compound	symmetry	theory	ΔH_f [eV atom⁻¹]
intermetallic Ti3CuAl2	P2/m	LDA	-0.31
Cu3PSb	Pmm2	PBEsol	0.07